First-principles data

compound & space group & system & theory & remark & result \\
\hline
WMo2AlN4 & P3m1 & (11-20) surface, 5.9 Å film & MACE-MPA-0 (machine-learned potential) & - & γ_surf 1.3 J/m² \\
Ti-Nb-Fe compound TiNbFe4 & #216 & - & PBEsol+DMFT & - & maximum long-time d-shell magnetic moment in the paramagnetic phase 0.822 μB; max. instantaneous d moment 1.999 μB \\
yttrium copper telluride (Y2CuTe) & #11 & lithium replacing copper (LiCu), substituted fraction x = 1/8 & HSE & - & near-Fermi-level density of states (DOS, window half-width ≈ 0.4 eV) 0.497 states/eV per atom \\
Nb-Mn-In compound NbMn4In & #216 & germanium replacing indium (GeIn), substituted fraction x = 1/4 & HSE & - & near-Fermi-level density of states (DOS, window half-width ≈ 0.4 eV) 0.494 states/eV per atom; spin polarisation in the vicinity of the Fermi level -16.95 %; total spin magnetic moment of the cell 52.82 μB; maximum site-projected spin moment 3.665 μB \\
Al7P3As4 & #1 & - & HSE & - & calculated largest energy gap near the Fermi level 2.108 eV; calculated highest occupied to lowest unoccupied eigenvalue gap 2.108 eV \\
ThCrS3 & Pnma & - & r²SCAN & not the ground state & maximum site-projected spin moment 3.472 μB \\
Cu2GeS3 & Imm2 & Pb substituting for Ge, 1 in 5 & r2SCAN+SOC & - & near-Fermi-level density of states (DOS, window half-width ≈ 0.4 eV) 0.275 states/eV per atom \\
V-Ag compound V3Ag2 & #139 & (110) slab, film 4.2 angstroms in thickness & HISS & - & WF 4.1 eV \\